formula; system; functional; remark; result
4H-carborundum; carbon–silicon divacancy (V_C–V_Si), hk configuration, C(h) and Si(k) sites, total magnetic moment 0 μ_B for q = -2 and 1 μ_B for q = -3; DD-r2SCAN + one-dimensional multiphonon theory with HSE06 coupling; such values missed their lab check badly, and real capture can be far faster; direct MPE electron capture cross section at 300 K (initial charge -2) 3.9e-18 cm²
monoclinic hafnium dioxide; Rh incorporated on the Hf sublattice, net spin moment: 2 μB for charge +1, 1 μB for charge 0; HISS + one-dimensional multiphonon theory with HSE06 coupling; "the spin is unsure; the carrier changes its orbital on the way; the host also self-traps holes; such values missed their lab check badly, and real capture can be far faster"; σp(T = 300 K) for direct multiphonon capture of a hole at a defect of charge 0 5.4e-16 cm²